First-principles data

crystal & space group & system & functional & remark & result \\
\hline
tetragonal Al2Cu & I4/mcm & defect pair of an O interstitial and the Cu vacancy (O_i–V_Cu) & RPBE + defect scattering theory & not checked against measurements & direction-averaged residual resistivity per atomic percent in the dilute limit 10.4 μΩ cm per at.% \\
interstitial O near the interface of SiO2 on the polar faces of GaN & - & 0.2 Å into the GaN from interface 1, the Ga face, (0001), of GaN against SiO2, bonded to 2 Ga + 1 N at charge +2, bonded to 3 Ga at charge -2 & DFT-HSE06 & one site in one model; one charge is only metastable; this method missed its lab check & vertical charge transition level above the GaN VBM (charge +2 → +1) 0.92 eV; E_rel (q: +2 → +1, after the vertical transition) 1.32 eV; configuration-coordinate difference ΔQ between the +2 and +1 charge states 3.5 amu^½ Å \\
Si0.75Ge0.25(001)/SiO2 heterostructure with the Si0.75Ge0.25 epitaxially strained to Si & - & Si atom (bonded to 1 H at 1.57 Å and 3 Si at 2.33 to 2.34 Å; bonded to the added H; 8.7 Å into the Si0.75Ge0.25 from the other interface) at interstitial H (charge +1; 8.1 Å into the Si0.75Ge0.25 from the interface) in a stack & HSE06 ΔSCF & atoms' shifts narrowly missed their lab check; one small model of the interface; the alloy is an ordered stand-in; the frozen core made Si's shifts 12% too large in test molecules & Si 2p CLS vs. the same atom with the defect absent 0.93 eV \\
Cl-terminated Si(100)-(2×1) (one Cl per dimer atom) & - & O atom (in C4H12O4Ti; bonded to C and Ti, and to Si of the surface) of reacted Ti(OMe)4 (turned into C4H12ClO4Ti (with Cl from the slab, on Si)), coverage 0.85 per nm² & r2SCAN+rVV10 & other products may be lower & length of the O–C bond 1.46 Å; length of the O–Ti bond 2.29 Å; d(O–Si_surf) 1.69 Å; perpendicular height above the outermost heavy atom of the adsorbate-free substrate -0.2 Å \\